Computed values

- gaseous SnMe3(NH2), name: amidotrimethyltin: ωB97M-V without VV10//ωB97X-D3(BJ) dipole moment 1.14 D
- gaseous RuH(SiHCl2)(PhEt), PhEt: ethylbenzene: ωB97X-D3(BJ) dipole moment 4.24 D